Simulation summary

HSE06 hybrid DFT predicts that PbAu2S2 (lead gold sulfide) (space group C2/c, monoclinic) has a calculated min. direct gap of 1.80 eV.